{"compound": "amorphous Si3N4 with 4.3 NH2 and 4.3 NH per nm²", "system": "surface N atom (bonded to 3 Si; 3.7 Å below the adsorbate-free surface's top heavy atom) beside intact adsorbed Hf(NMe2)4, coverage 0.86 per nm²", "method": "r2SCAN on r2SCAN+rVV10 geometries", "remark": "one small patch, and a learned potential made the glass; the surface is metastable, as it has a lower form; a bond of the surface opens", "Bader charge of N (ground state) [e]": -2.29, "Bader charge of N (with the core hole, counting its charge) [e]": -1.72}
{"compound": "SiO₂ (amorphous, 4.1 surface OH per nm²)", "system": "N atom (in C9H24HfN3; bonded to 2 C and Hf; accepting an H bond from O) of the adsorbed product of the step O-H* + Hf(NEtMe)4 → O-Hf(NEtMe)3* + HNEtMe, surface concentration Γ = 0.69 nm⁻²", "method": "r2SCAN on r2SCAN+rVV10 geometries", "remark": "one small patch, and a learned potential made the glass; the surface is metastable, as it has a lower form; the product may have lower forms", "Bader charge of N (ground state) [e]": -1.30, "Bader charge of N (with the core hole, counting its charge) [e]": -1.21, "adsorbate's gain of Bader electrons with the core hole (which overstates the charge transfer)": 0.14}
{"compound": "wurtzite AlN", "space_group": "P63mc", "system": "C on N's site next to O on N's site, charge 0", "method": "DFT (r2SCAN)", "Bader charge of N (one atom 3.8 Å from the defect's centre) [e]": -2.40, "Bader charge of N (mean over 2 atoms 4.1 Å from the defect's centre) [e]": -2.40, "Bader charge of N (mean over 2 atoms 4.4 Å from the defect's centre) [e]": -2.40, "Bader charge of Al (one atom 4.4 Å from the defect's centre) [e]": 2.40, "Bader charge of N (mean over 2 atoms 4.5 Å from the defect's centre) [e]": -2.40}